At the PBEsol + SOC + Landauer transport level, interstitial C at the Σ27 35.4° asymmetric GB (1 -4 1)/(-11 -4 5) in fcc Ir (number 76 of 148 candidate sites, most stable first, ranked by a machine-learned force field, solute areal density 1.06 nm⁻²) (remark: the same calculation in r2SCAN missed its lab check on pure metals' clean boundaries; the solute changed the boundary's structure) shows a solute-induced increase in specific grain boundary resistance of 0.062 fΩ m², a RA product of 0.710 fΩ m², a ⟨R⟩ for electrons impinging from the (1 -4 1) grain of 58.0 %, a ⟨R⟩ for electrons impinging from the (-11 -4 5) grain of 57.7 % and a Landauer conductance per unit area of 0.8144 ×10¹⁵ S/m².
According to r2SCAN + Landauer transport, the F-doped Σ13 (510)[001] symmetric tilt grain boundary of bcc W (at interstitial sites, 3.91 atoms nm⁻² of solute) (remark: this method missed its lab check on pure metals' clean boundaries; may not be converged) has a solute-induced increase in specific grain boundary resistance of 1.21 fΩ m², a RA product of 2.00 fΩ m², an average electron reflection coefficient of 63.7 % and a Landauer conductance per unit area of 0.3192 ×10¹⁵ S/m².